We ran WC on CaMgZnAl [F-43m] (at 1.5 GPa) (remark: without LO-TO splitting) and found that its top zone-centre optical mode is 276 1/cm.